First-principles data

- trigonal Te (space group P3121), neutral Cu interstitial, 27-atom cell: PBE+D3(BJ) largest displacement of a host atom 0.253 Å
- LiZnN (lithium zinc nitride) (space group F-43m), point defect Nᵢ[0], supercell size: 48 atoms: PBE largest displacement of a host atom 0.716 Å
- W₂Mo₂S₃Se₅ (space group Pm), point defect Cuᵢ[0], supercell size: 24 atoms: PBE+D3(BJ) largest displacement of a host atom 0.170 Å
- PtTe2 (space group P-3m1), neutral Pt interstitial, 27-atom cell: PBEsol largest displacement of a host atom 0.190 Å
- GeSe₂ (germanium diselenide) (space group I-42d), point defect Oᵢ[0], supercell size: 24 atoms: PBE largest displacement of a host atom 0.654 Å
- silicon-II, point defect Cᵢ[0], supercell size: 32 atoms: PBEsol largest displacement of a host atom 0.420 Å
- GaAl₂PAs₂ (space group Pm), point defect Pᵢ[0], supercell size: 24 atoms: PBE largest displacement of a host atom 1.312 Å
- barium europium silicide (BaEuSi₄) (space group P-3m1), point defect Cᵢ[0], supercell size: 24 atoms: PBE largest displacement of a host atom 0.697 Å
- indium antimonide-I, point defect Liᵢ[0], supercell size: 32 atoms: r2SCAN largest displacement of a host atom 0.057 Å
- antifluorite Li2S (space group Fm-3m), neutral H interstitial, 48-atom cell: r2SCAN largest displacement of a host atom 0.026 Å
- ordered Cd₀.₅Zn₀.₅S (space group R3m), point defect Cdᵢ[0], supercell size: 28 atoms: PBEsol largest displacement of a host atom 2.841 Å
- In₃GaTe₂Se₂ (space group P3m1), point defect Gaᵢ[0], supercell size: 32 atoms: r2SCAN+D3(BJ) largest displacement of a host atom 0.178 Å
- MgV₂O₆ (magnesium metavanadate) (space group C2/m), point defect Va(O)[0] (3-fold site), supercell size: 27 atoms: r2SCAN largest displacement of a host atom 0.264 Å
- Si₇C (space group Cm), point defect Vac(Si)[0] (site 3 of 7), supercell size: 32 atoms: PBEsol largest displacement of a host atom 0.719 Å
- Nb₂C (diniobium carbide) (space group Pnma), point defect Nbᵢ[0], supercell size: 24 atoms: PBEsol largest displacement of a host atom 2.468 Å
- Si₂CGe (space group P3m1), point defect Liᵢ[0], supercell size: 32 atoms: PBE largest displacement of a host atom 0.174 Å